Computed values

Br on O's site in monoclinic HfO2 (P21/c) (charge 0, spin 1/2, on the O site with 3 Hf at a mean 2.08 Å, about C1 symmetry, nucleus: Hf with 6 O at 2.08 to 2.24 Å and 1 Br at 2.49 Å, with the most spin) was studied in hybrid DFT (HSE06) (remark: hardly checked against measurements for such a metal; the orbital term is left out, and may be large; the isotropic part lacks core polarization), where its A_iso(¹⁷⁷Hf) equals -25.9 MHz and its ¹⁷⁷Hf dipolar HFC A_dip (A∥ = A_iso + 2A_dip) equals -7.35 MHz.
Osmium diffusion by exchange with a vacancy in Mo2C (Pbcn) (replacing molybdenum, paired with a molybdenum vacancy, with a < c < b) was studied in DFT (r2SCAN), where its QTAIM (Bader) net atomic charge of Os at the saddle point equals -0.08 e, its magnetic moment of Os at the transition state equals 0 Bohr magnetons, its transition-state relaxation volume equals -4.1 Å³, its shortest Os-C interatomic distance at the saddle point equals 2.05 Å and its shortest Os-Mo interatomic distance at the saddle point equals 2.57 Å.
A chlorine interstitial (Cl_i) in TiC (Fm-3m) (alternative low-energy site, Cl kicks out a host C atom and occupies its site, coordinated by 6 Ti and 5 C, 0.05 Å from the nearest ideal C position, with host C displaced off-lattice) was studied in PBEsol on rescaled r2SCAN geometries (remark: not checked against measurements; the lowest interstitial has a host atom off its site, which may take a high barrier to reach), where its energy relative to the most stable r2SCAN site (Cl with 6 Ti and 4 C neighbors, host C displaced off the lattice sites) excluding zero-point energy equals 0.22 eV.
thermal atomic layer deposition of MoSi2 from Mo(CO)6 followed by SiHCl3 and then H2 on the Mo/Si-terminated (110) surface of tetragonal MoSi2 (doses: 10 Pa for 2 s then 100 Pa for 10 s then 100 Pa for 10 s, with 5 s purges) was studied in a mean-field microkinetic model on r2SCAN+rVV10//rev-vdW-DF2 (worse than guessing on published processes) (remark: this model missed its lab check; growth from the precursor alone may be false; the model has no sink for the precursor's carbon, so any that stays limits growth; some by-products' volatility is assumed; no growth of MoSi2, with solid SiO2 favoured; that may be false, as this functional puts deposition too far uphill), where its net growth per cycle (GPC) of Mo at 100 °C equals 0.00 atoms/nm², its net growth per cycle (GPC) of Si at 100 °C equals 0.00 atoms/nm², its net growth per cycle (GPC) of Mo at 200 °C equals 0.048 atoms/nm² and its net growth per cycle (GPC) of Si at 200 °C equals 0.096 atoms/nm².
a single Pd atom inserted into an amorphous SiCN:H network with 39 at.% H (Fermi level in the centre of the gap) was studied in HSE06 on r2SCAN geometries (remark: not checked against measurements; the glass is a bond-switching model), where its preferred charge state equals 0.00 e.
Within DFT (LDA), the antipolar Pbca phase of Hf0.5Zr0.5O2 with Sc substituted on 12.5% of the cation sites and 3.12% of the O sites vacant for charge compensation (polar-phase (001) in-plane lattice, ε_∥ = -2%, this phase in its lowest-energy epitaxial orientation, single quasirandom Hf14Zr14Sc4O62 supercell) (remark: not checked against measurements) is found to have a shortest edge length of the pseudo-cubic unit cell of 4.906 Å, an intermediate axis length of the pseudocubic unit cell of 5.039 Å and a largest of the three pseudocubic cell lengths of 5.182 Å.
A Zn atom (bonded to 4 O; 3.64 Å from the defect) at interstitial H (charge -1; as a hydroxyl; nearest metals Zn at 2.4 Å, Zn at 2.5 Å, Zn at 2.5 Å, Zn at 2.8 Å and Zn at 3.1 Å) in amorphous gallium-zinc oxide (1:5 Ga:Zn) was studied in LAK on r2SCAN geometries (remark: such values missed their lab check; a learned potential made the glass; it may ionize in a larger cell; metals trap two of the electrons, and in HSE06 such forms are almost never as stable as charge +1; the sign means little, as η is near 1), where its electric quadrupole interaction constant C_Q(⁶⁷Zn) equals 19.2 MHz.
Within DFT-PBEsol, a nickel interstitial (Ni_i) in c-BN (most stable configuration on the diffusion path) (remark: a rival form or path lies close; not checked against measurements) is found to have a relaxation volume for q = +2, E_F at the VBM of 14.2 Å³ and a relaxation volume in charge state +2 with the Fermi level at the conduction band minimum of 15.1 Å³.
Within DD-PBE0 on HSE06 geometries, substitutional tin complexed with a cobalt interstitial (Sn_Si–Co_i) in c-Si (charge +1, spin 1, about C2v symmetry, nucleus: Si with 4 Si at 2.35 to 2.39 Å and 1 Co at 2.40 Å, 2.4 Å from the atom with the most spin, mean of 2 alike) is found to have a N↑ − N↓ in the atom's Voronoi cell of 0.046 electrons.
Within rev-vdW-DF2//r2SCAN+rVV10, the etch step *RuO2Cl + *Cl → RuO2Cl2(g) (the Ru is an adatom, and takes Cl from the terrace) on Ru(10-10) with a terrace Cl coverage of 6.5 nm⁻² (in-plane supercell area: 0.92 nm2) (remark: not checked against measurements; its electronic state is in doubt; r2SCAN+rVV10's magnetism here may be an artefact) is found to have a reaction energy to the separated products of 5.51 eV, a reaction energy to the adsorbed product in its most stable configuration found of 0.06 eV and a desorption energy of the gaseous product from its lowest adsorbed form found of 5.45 eV.
Within r2SCAN ΔSCF on r2SCAN+rVV10 geometries, a Si atom (in Cl2HSi; bonded to H and 2 Cl, and to N of the surface) of reacted SiHCl3 (split into Cl2HSi (on N and Si) and Cl (on Si)) on clean (0001) surface of β-Si3N4 (0.67 nm⁻² coverage) (remark: its lab check passed, but had no case like this; the surface is metastable, as it has a lower form; other products may be lower) is found to have a Si 2p3/2 core-level binding energy (CLBE, from the surface's pre-adsorption vacuum level, aligned to one measured peak) of 108.40 eV, a Si 2p3/2 binding energy shift relative to the substrate peak of 1.59 eV, a ΔBE_initial(Si 2p3/2) vs. substrate peak of 1.45 eV and a final-state contribution to the Si 2p3/2 core-level shift relative to the substrate peak of 0.14 eV.
Within PBEsol ΔSCF on HSE06 geometries, a Si atom (bonded to 1 H at 1.48 Å, 2 Si at 2.32 to 2.33 Å and 1 Ge at 2.38 Å; bonded to the added H; 1.6 Å into the Si0.75Ge0.25 from the Si0.75Ge0.25/SiO2 interface at the channel's upper face) at a Si vacancy with added 2 H (charge -1; spin moment 1 μB; 2.5 Å into the Si0.75Ge0.25 from the Si0.75Ge0.25/SiO2 interface at the channel's upper face) in a stack of HfO2/SiO2 on Si0.75Ge0.25(001) pseudomorphically strained to Si (remark: atoms' shifts narrowly missed their lab check; one small model of the interface; the alloy is an ordered stand-in; the frozen core made Si's shifts 12% too large in test molecules) is found to have an initial-state (IS) core-level shift ΔE_IS of Si 2p, with the mean binding energy inside the defect-free Si0.75Ge0.25 taken as zero of -0.65 eV and a screening contribution to the Si 2p core-level shift, referenced to the average inside the Si0.75Ge0.25 without the defect of 0.26 eV.
Within HISS, a carbon atom occupying an oxygen lattice site (C_O) in corundum (Al2O3) (total magnetization (μB): 2 for q = 0, 1 for q = -1) (remark: such barriers missed their lab check, and real ones can be far lower) is found to have a classical thermal barrier for electron capture from the 1D configuration-coordinate model, starting charge state 0 of 1.99 eV, a Marcus barrier height for electron trapping at the defect with charge 0 of 1.96 eV and a Marcus hole-capture barrier, q = -1 of 1.35 eV.
Within DFT (r2SCAN), an O atom (bonded to 3 In at 2.04 to 2.12 Å) in amorphous In-Ga-Zn oxide (In:Ga:Zn = 10:1:1) (defect-free, quenched sample 6) (remark: such values missed their lab check; a learned potential made the glass) is found to have a ¹⁷O quadrupole coupling constant (C_Q) of 5.48 MHz and an asymmetry parameter η of the electric field gradient tensor of 0.22.
Within ωB97M-V/C-PCM//B3LYP-D4, the aqueous cleavage of the Si-P bond of SiH2(OH)-PH2 (a cluster model of phosphorus-doped silicon) by OH⁻ with N(CH3)4⁺ (reactants plus 3 explicit H2O, preformed etchant complex conc. 1 M, associative mechanism) (remark: this method missed its lab check; in ωB97M-V/SMD it lies below a neighboring minimum, so is no barrier from that side) is found to have a ΔG of TS2 vs. separated reactants (Si–P cleavage, 25 °C) of -19.4 kJ/mol.
gaseous GeMe3(dmp) (name: (3-dimethylaminopropyl)trimethylgermane) was studied in G0W0@ωB97X-D3(BJ)//ωB97X-D3(BJ), where its binding energy of the occupied level numbered 13 from the HOMO, degenerate sets counted once equals 16.3 eV and its binding energy of the occupied level numbered 14 from the HOMO, degenerate sets counted once equals 18.7 eV.
Dissolved Au in Nb2N (P-31m) (rich limits set by the pure elements or spontaneous vacancies, ignoring other compounds) was studied in DFT (r2SCAN) (remark: this method missed its lab check), where its equilibrium activation energy Q for diffusion via Nb vacancies in the Nb-rich limit, measured from its lowest-energy site equals 5.84 eV and its equilibrium activation energy for diffusion by the Nb vacancy mechanism, relative to its most stable site (N-rich limit) equals 4.26 eV.
the ionization equilibrium [Au(C2O4)(H2O)]⁻ ⇌ H⁺ + [Au(C2O4)(OH)]²⁻ in water (ligand, in any protonation state: oxalate) was studied in r2SCAN-D4/SMD//B3LYP-D4 with no outer waters and a literature proton hydration energy (remark: the same calculation in ωB97M-V/SMD missed its lab check; the method's mean absolute error on like measurements is 4.0 log units), where its pKa (25 °C) equals 4.4.
A surface Zr atom (bonded to 6 O; 1.4 Å below the adsorbate-free surface's top heavy atom) beside intact adsorbed acetone on hydroxylated m-ZrO2(-111) slab with 4.5 bridge-bonded OH per nm² of surface (0.75 nm⁻² coverage) was studied in HSE06 ΔSCF on r2SCAN+rVV10 geometries (remark: its lab check passed, but had no case like this; its calibration, in a metal, may not carry over; a bond of the surface opens; less sure for a transition metal in a compound), where its Zr 3d5/2 core-level binding energy (CLBE, from the surface's pre-adsorption vacuum level, aligned to one measured peak) equals 186.54 eV.
An O atom (bonded to 2 Ga and 1 Zn at 1.83 to 2.03 Å) in amorphous Ga-Zn oxide (Ga:Zn = 1:1) (defect-free, quenched sample 5) was studied in DFT (r2SCAN) (remark: such values missed their lab check; a learned potential made the glass), where its ¹⁷O quadrupole coupling constant (C_Q) equals -2.99 MHz and its asymmetry parameter η of the electric field gradient tensor equals 0.31.
C2/m β-Ga2O3 with 8.33% As-for-Ga substitution (3.2×10²¹ dopants per cm³) (neutral impurity under periodic boundary conditions, site surrounded by 6 O, site-symmetry group m (C_s), cell held at the undoped r2SCAN lattice, without spin-orbit coupling) was studied in DFT (r2SCAN) (remark: not checked against measurements), where its theoretical in-gap impurity band centroid above the valence band edge equals 1.75 eV, its theoretical lower edge of the in-gap impurity band relative to the VBM equals 1.18 eV, its theoretical upper edge of the dopant-induced band in the gap with respect to the valence-band maximum equals 1.96 eV, its filling fraction of the dopant-induced band in the gap equals 100 %, its fraction of the in-gap impurity band localized on As equals 29 % and its projection of the in-gap impurity band onto the atoms adjacent to As equals 58 %.
H2 on the (321) surface of molybdenum precovered with 2.7 CH2CHCH2 species per nm² (periodic surface cell of 1.11 square nanometres) was studied in r2SCAN+rVV10//rev-vdW-DF2 (remark: the same calculation in rev-vdW-DF2 missed its lab check on clean surfaces; it may split as it lands), where its change in E_ads with respect to the pristine surface (positive = less strongly bound) equals 0.28 eV.
The etch step H(g) → H (on the site's neighbour Ge), with the surface's Si-Ge parted (the first reaction of H• near the Si-Ge back bond of (*Ge)2SiCl2; once the site has reacted with 1 Cl2) on (100)-oriented Si0.5Ge0.5 with a 2×1 surface whose dimer atoms each carry one Cl (near the site: one Ge that starts bonded to Si at 2.37, Si at 2.39, Si at 2.42 and Ge at 2.47 Å, 1.22 nm² cell) was studied in r2SCAN+rVV10 (remark: includes the strain of a crowded layer; one random arrangement of the alloy; the saddle may be that of another motion), where its zero-point energy term ΔZPE in the reaction barrier from the adsorbed state equals 0.01 eV and its vibrational zero-point correction to the saddle-point energy relative to the infinitely separated reactants equals 0.04 eV.
A bismuth atom occupying a boron lattice site (Bi_B) in zinc blende BAs (most stable geometry for each charge state) was studied in DFT (r2SCAN) (remark: not checked against measurements), where its one third of the trace of the isotropic elastic dipole tensor, Tr(P)/3, in the +1 charge state with the Fermi energy at the valence-band edge (positive if the defect expands the lattice) equals 26.0 eV.
a slab model of the orthorhombic Pca21 Hf0.5Zr0.5O2 (001) surface (free-standing, 6 cation layers) (P along c, Hf and Zr in alternate planes, 1×2 periodicity, 2 OH⁻ on the positive polar surface and 2 H⁺ on the negative polar surface, doping 1 Ca_Hf and 1 V_O per 53 Å², dopant sites in the central layers) was studied in PBEsol on r2SCAN+rVV10 geometries (remark: not checked against measurements; includes a rearrangement of a face), where its solution energy per calcium atom from rock-salt CaO, releasing monoclinic HfO2 equals -0.034 eV per Ca.
the reaction Ti(CH3)2Cp2* → Ti(CH3)2(Cp)* + (Cp)* on Si-terminated C54-TiSi2(111) precovered with 7.7 CH3 per nm² (periodic surface cell of 1.82 square nanometres) was studied in RPBE//rev-vdW-DF2 (remark: the surface itself rearranges; only an estimate, as no saddle converged), where its apparent activation energy relative to the gas-phase reactant equals 3.51 eV.
Within HISS, interstitial oxygen near the interface between amorphous HfO2 and the underlying amorphous InGaZn4O7 (d = 0.3 Å from interface 2 into the a-HfO2, bonded to 1 O (charge +2), bonded to 1 Hf, 1 In and 1 Zn (charge -2)) (remark: one site in one model; shallow levels aren't counted; includes a wider rearrangement of the stack; the defect moves or rebonds away from this site; its depth differs with its charge) is found to have an equilibrium trap charge state with E_F at E_v of a-InGaZn4O7 of 2 e and a most stable charge state when E_F lies at the CBM of a-InGaZn4O7 of -2 e.
the aqueous oxidation of the Si-Si bond of Si(OH)-Si at a corner of a ten-atom cage cut from silicon and capped with H, as on a (111) face (a cluster model of silicon) by peracetic acid with HF (3 explicit H2O added, c(etchant) = 1 mol/L, etchant parts already associated, alternative path other than the lowest, one-step oxidation) was studied in PBE0-D3(BJ)/SMD//B3LYP-D4 (remark: this method missed its lab check), where its Gibbs free energy barrier at 25 °C (largest rise from the reactants or any preceding minimum) equals 80.9 kJ/mol.
Within DFT (r2SCAN), (111) cleavage through a layer of substitutional As on Ir sites in Ir (Fm-3m) (1 As per 4 primitive in-plane unit cells (planar density 3.91 × 10¹⁴ cm⁻²), electrically neutral cell, fracture plane between layers initially 2.22 Å apart) (remark: this method missed its lab check) is found to have a change in relaxed cleavage energy per arsenic atom (energy of segregation from the crystal to the cleaved surface, negative means embrittlement) of -1.84 eV and a change in relaxed work of separation ΔW_sep/W_sep,0 relative to the pure crystal of -22.8 %.
a free-standing (-111) slab of monoclinic (P21/c) HfO2 with 6 cation layers (with 2 H2O taken up on each face, doped with 1 Si for Hf per 44 Å² cell, dopants in the second cation layer) was studied in r2SCAN+rVV10 (remark: not checked against measurements), where its reaction energy for Si doping from alpha-cristobalite, expelling monoclinic-phase HfO2 equals 1.854 eV per Si.
Dissolved Rh in TaC (Fm-3m) (rich limits set by the pure elements or spontaneous vacancies, ignoring other compounds) was studied in PBEsol on r2SCAN geometries (remark: the same calculation in r2SCAN missed its lab check), where its equilibrium activation energy Q for diffusion via Ta vacancies in the Ta-rich limit, measured from its lowest-energy site equals 7.77 eV, its equilibrium activation energy for diffusion by the C vacancy mechanism, relative to its most stable site (Ta-rich limit) equals 3.66 eV, its equilibrium activation energy for diffusion by the Ta vacancy mechanism, relative to its most stable site (C-rich limit) equals 7.34 eV and its equilibrium activation energy Q for diffusion via C vacancies in the C-rich limit, measured from its lowest-energy site equals 4.95 eV.
Within RPBE on r2SCAN geometries, a vanadium interstitial in Ta5N6 (P6_3/mcm) (remark: not checked against measurements) is found to have a dissolution energy of V, referenced to bulk V of 1.37 eV.